At the r²SCAN level, GaAcRaO4 (I4mm, no. 107) shows a crystal density of 9.12 g/cc, a decomposition energy ΔE_d (compound minus competing phases) of 70 meV per atom and a crystal binding energy relative to isolated atoms of 5.56 eV/atom.
According to rev-vdW-DF2, Cd2SrBr6 (P-31m, no. 162) has a net magnetization of 0.00 μ_B/atom.
According to r2SCAN+rVV10, Pb2Ti7SnO20 (Cmm2) has a crystal density of 5.89 g/cc, a decomposition energy ΔE_d (compound minus competing phases) of 34 meV per atom and a crystal binding energy relative to isolated atoms of 6.10 eV/atom.
At the r²SCAN level, the (10-14) face of HfAcN2 (R-3m, no. 166) shows an E_ad (intact CH4, r2SCAN) of -0.14 eV and a r2SCAN energy of CH4 fragments coadsorbed on neighboring sites of -0.30 eV.
According to r²SCAN, SnCdNi2La4 (Pmc2_1, no. 26) has an atomic volume of 28.2 Å³/atom.
According to r²SCAN, NiTbGe3 (Cmmm, no. 65) (remark: 4f moments left out) has a net magnetization of 0.00 μ_B/atom.
At the r²SCAN level, Rh3Sc2Si5 (P4/mnc, no. 128) shows a crystal density of 5.95 g/cc, a decomposition energy ΔE_d (compound minus competing phases) of 35 meV per atom, a crystal binding energy relative to isolated atoms of 5.67 eV/atom and a N(E_F) of 0.21 per eV per atom.
At the VASP (PBE-MBD) level, a system of composition CF2(CN)2 shows an E_latt of 37.2 kJ/mol and a V_m of 66.3 cm³/mol.
According to r²SCAN, Ra2Pd2AuTl (Cm) has a crystal density of 10.18 g/cc, a crystal binding energy relative to isolated atoms of 3.27 eV/atom and a N(E_F) of 0.584 per eV per atom.
According to HSE (33% exact exchange) defect energies in mass action, a crystal of SnS grown at anion share 1 and a temperature of 500 °C, with potassium doping of 10^18.9 per cm³ has a log10 of the p-type carrier density in 1/cm³ of 19.22, a log₁₀(compensating charge density/cm⁻³) of 14.39 and a supersaturation of the dopant of 0.0883 eV.
According to r²SCAN, zircon-type LuVO4 (I41/amd) has a net magnetization of 0.00 μ_B/atom.
At the r2SCAN+rVV10 level, Pt4LaK (R-3m, no. 166) shows a crystal density of 13.51 g/cc, a decomposition energy ΔE_d (compound minus competing phases) of 17 meV per atom, a crystal binding energy relative to isolated atoms of 5.72 eV/atom and a N(E_F) of 0.53 per eV per atom.
According to r2SCAN+rVV10, CdTlBr3 (Pnma, no. 62) has a computed energy gap of 3.12 eV.
At the r2SCAN solubilities by mass action, with pair-diffusion equations level, 60 nm Ga-doped Ge (1.5×10²⁰ cm⁻³) on As-doped Ge (1×10¹⁸ cm⁻³) after annealing at 750 °C for 40 s shows a surface concentration of electrically active dopant of 15.0 10¹⁹ cm⁻³.
According to r²SCAN, the (102) surface of CaDySi (Pnma) has a surface energy of 0.90 J/m².
At the r²SCAN level, the (103) face of Fe2ThSi2 (I4/mmm, no. 139) (no spin) shows a surface energy of 1.90 J/m².